formula; symmetry; case; method; result
Rh₅Ni₄; #139; (1 0 1) surface, 13.2 Å film; r2SCAN; magnetization M 0.91 Bohr magnetons per atom
SrScP; -; film, in (100) orientation,, about 10 Å thick (on the ordered crystal's own axes); EV93; density of states N(E) averaged over approximately EF ± 0.2 eV 0.816 states/eV per atom
Ti₁₀B₃C₃Si₄; #10; -; PET-MAD-S 1.6 (machine-learned potential); "transverse sound velocity vt of the polycrystalline aggregate 5.063 km s⁻¹; Debye temperature derived from elastic moduli 710.7 K"
Li₂YBiTe₄; #10; titanium substituting for bismuth (TiBi), 1 in 4; r2SCAN+D3(BJ); "net spin magnetic moment per cell 1 Bohr magnetons; highest spin magnetic moment among all atomic sites 0.990 Bohr magnetons"